Task: estimate the HSE06@PBE result for Cd6S5Se in P3m1.
Answer: computed minimum direct band gap 1.713 eV

Q: What does GW (G0W0 from PBE) give for indium gold chloride (In₂AuCl₃) in P-3m1, No. 164 (at 3 GPa)?
A: The computed minimum direct band gap is 1.675 eV.

Q: What does HSE06@PBE give for calcium gold nitride (Ca₂AuN) in Fm-3m, No. 225 (at 10 GPa)?
A: The computed minimum direct band gap is 1.458 eV.

In the lab, CsCl (CsCl type, Pm-3m) shows a band gap of 8.3 eV (mostly low-temperature values).
Q: What does GW (G0W0 from PBE) give for B1 CsCl?
A: The computed minimum direct band gap is 7.703 eV.

Task: estimate the PBEsol result for silver tin phosphide (Ag₃SnP₇) in P2₁/m, No. 11 (+3% biaxial strain in the (001) plane).
Answer: computed minimum direct band gap 0.538 eV

Task: estimate the HSE06@PBE result for GeSiO4 in C2221 (+3.6% shear strain between [010] and [100]).
Answer: computed minimum direct band gap 5.944 eV

Q: What does HSE06 give for a two-dimensional crystal of Mo₃S₄Se₂?
A: The computed minimum direct band gap is 2.071 eV.

Task: estimate the PBEsol result for ordered In₀.₈Al₀.₂N in C2/m, No. 12 (+1% biaxial strain in the (001) plane).
Answer: computed minimum direct band gap 0.739 eV